Simulation summary

Calculations on the neutral Si vacancy (VSi) (next to 1 Si and 3 Sn) in ordered Sn<sub>0.375</sub>Si<sub>0.625</sub> (No. 215) (32-atom cell) with r2SCAN+rVV10 yield a computed energy of the lowest unoccupied state relative to the highest occupied state of 0.000 eV.

With HSE06@PBE, we obtain for the neutral Al vacancy (VAl) (site 2 of 6) in Al<sub>6</sub>N<sub>5</sub>P (No. 8) (36-atom cell) a computed energy of the lowest unoccupied state relative to the highest occupied state of 1.362 eV, a cell spin magnetic moment of 1 μB and a largest local spin magnetic moment μ<sub>spin</sub> of 0.217 μB.

Calculations on the neutral Zr vacancy (VZr) in ZrSiTe (No. 129) (24-atom cell) with r2SCAN yield a computed energy of the lowest unoccupied state relative to the highest occupied state of 0.000 eV.

Calculations on the neutral Sb vacancy (VSb) (site 2 of 5) in ordered Ga<sub>0.4</sub>Al<sub>0.6</sub>Sb (No. 8) (30-atom cell) with LDA yield a computed energy of the lowest unoccupied state relative to the highest occupied state of 0.000 eV.

With AM05, we obtain for substitutional Al on the Pb site (AlPb) (site 1 of 3) in ordered PbSe<sub>0.2</sub>Te<sub>0.8</sub> (No. 166) (20% Al) a computed energy of the lowest unoccupied state relative to the highest occupied state of 0.000 eV.

Calculations on neutral antisite Co on the Al sublattice (CoAl) in CoAl<sub>2</sub>O<sub>4</sub> (No. 227) (28-atom cell) with r2SCAN yield a computed energy of the lowest unoccupied state relative to the highest occupied state of 0.019 eV.

Calculations on a nanosheet of GeBi<sub>2</sub>Te<sub>4</sub> (under +3% of biaxial strain in its plane) with PBE yield a computed energy of the lowest unoccupied state relative to the highest occupied state of 0.037 eV.

With LDA, we obtain for CdAs<sub>2</sub> (No. 98) (under +1% of biaxial strain in the (001) plane) a computed energy of the lowest unoccupied state relative to the highest occupied state of 0.114 eV.